Calculated properties

crystal  symmetry  system  functional  remark  result
Al3BP3Sb  Amm2  -  PBEsol  -  effective mass of electrons 0.33 m_0
AlAs3In4Sb2  R3m  +1.5% biaxial strain in the (0001) plane, other dimensions held  MACE-MPA-0 (machine-learned potential)  without LO-TO splitting  highest phonon wavenumber at q = 0 (without LO–TO splitting) 264 cm⁻¹
TaNb  Cmme  -  PET-OMat-S (machine-learned potential)  without LO-TO splitting  highest phonon wavenumber at q = 0 (without LO–TO splitting) 156 cm⁻¹
CK2N4Na2Si  Cm  -  r2SCAN  -  D_calc 2.052 g cm⁻³; mean NN distance 1.868 Å; cell parameter a 11.66 Å; unit cell dimension b 5.507 Å; c-axis length 5.559 Å; β (conventional cell) 92.80 deg
lutetium hafnate (Lu2Hf2O7)  C2/m  -  PBEsol  -  effective mass of electrons 0.46 m_0
Sc2TaNbGe2  P-4m2  -  HSE06  -  D(E) averaged from about 0.2 eV below to about 0.2 eV above E_F 0.788 states/eV per atom
CaFe2I6  C2/m  on the lattice of PbFe2I6  r2SCAN+rVV10  doubtful: two programs disagree under rVV10  calculated band-gap energy 0.94 eV
CaMg2Te3  Cmcm  -  PBEsol  -  relative permittivity ε_r (electronic contribution, averaged over directions) 6.066; long-wavelength refractive index n_∞ averaged over polarisation directions 2.463